Calculated properties

Q: What does PBEsol give for Al5 Ga2 P7 (space group Imm2)?
A: The harmonic average of the effective mass of holes over crystal directions is 0.364 m₀, the Hill shear modulus is 47.56 GPa, the aggregate Young's modulus Y (VRH) is 120.6 GPa, the Poisson's ratio (Hill) is 0.267, the Vickers hardness H<sub>V</sub> from an empirical formula is 7.182 GPa and the polycrystalline P-wave velocity is 7.237 km s⁻¹.

Q: What does TASK give for F6 La1 Pb1 Rb1 (space group P3)?
A: The harmonic average of the effective mass of holes over crystal directions is 4.781 m₀.

Q: What does MS0 give for HgZn2S3 (space group R3m)?
A: The harmonic average of the effective mass of holes over crystal directions is 0.406 m₀.

Task: estimate the r2SCAN result for MgCdZn5S7 (space group R3m).
Answer: harmonic average of the effective mass of holes over crystal directions 0.621 m₀

Task: estimate the PBEsol result for Ag1 Al2 Au1 Se4 (space group I-4).
Answer: harmonic average of the effective mass of holes over crystal directions 0.220 m₀

Q: What does r2SCAN+rVV10 give for Ga3 O7 V1 (space group R3m)?
A: The harmonic average of the effective mass of holes over crystal directions is 1.977 m₀.

Q: What does HSE06 give for In2Ga2P3Sb (space group Cmm2)?
A: The harmonic average of the effective mass of holes over crystal directions is 0.153 m₀.

Task: estimate the HLE16 result for Au1 Cs3 S1 Se1 (space group R3c).
Answer: harmonic average of the effective mass of holes over crystal directions 3.526 m₀